[PBEsol] Ti3CrN4 (space group Cmmm): density of states within about 0.4 eV of the Fermi level = 0.491 states/eV per atom, spin polarisation near the Fermi level = -2.23 %, largest spin moment on one atom = 1.613 μB
[HSE06] HfRuRhIn (space group F-43m), neutral Rh-on-Hf antisite, 32-atom cell (remark: doubtful: the average over energy may be far from the value at the Fermi level itself, and can even change the other way): density of states within about 0.4 eV of the Fermi level = 0.215 states/eV per atom